DFT results

At the LDA level, neutral V_Ca in Ca₂NI (R-3m, no. 166) (28 atoms per supercell, pure elements as reference) (remark: doubtful: it includes the strain energy of another functional's geometry) shows a defect formation energy of 5.71 eV.
At the PET-OMAD-S (machine-learned potential) level, neutral Cdᵢ in CdSn₂Te₃ (P-3m1, no. 164) (24 atoms per supercell, pure elements as reference) shows a defect formation energy of 1.20 eV.
At the MACE-MPA-0+D3(BJ) (machine-learned potential) level, neutral V_Mo (next to 2 S and 4 Se) in MoSSe (Cm, no. 8) (24 atoms per supercell, pure elements as reference) shows a defect formation energy of 4.26 eV.
At the PBEsol level, neutral C_Si (site 2 of 4) in Si₆C₅Ge (Pmm2, no. 25) (48 atoms per supercell, pure elements as reference) shows a defect formation energy of 2.26 eV.
At the PBE level, a neutral Si-on-Pt antisite in PtPdSi (I-4m2) (under +3% of biaxial strain in the (001) plane, 24-atom cell, from the pure elements) (remark: doubtful: it includes the strain energy of another functional's geometry) shows a defect formation energy of 2.15 eV.
At the PBE+D3 level, neutral V_As (site 1 of 3) in Al₅P₂As₃ (Cm, no. 8) (30 atoms per supercell, pure elements as reference) (remark: doubtful: it includes the strain energy of another functional's geometry) shows a defect formation energy of 3.93 eV.
According to PBE, neutral V_Zr in ZrWCB (R3m, no. 160) (28 atoms per supercell, pure elements as reference) has a defect formation energy of 5.60 eV.
According to PBE+rVV10L, a neutral As vacancy (site 2 of 5) in In2Al4NAs5 (P3m1) (36-atom cell, from the pure elements) (remark: doubtful: it includes the strain energy of another functional's geometry) has a defect formation energy of 3.31 eV.